Calculated properties

| crystal | symmetry | theory | net magnetic moment [μB per atom] |
|---|---|---|---|
| ScHfZrFe5Co | P-3m1, trigonal | r2SCAN | 1.2 |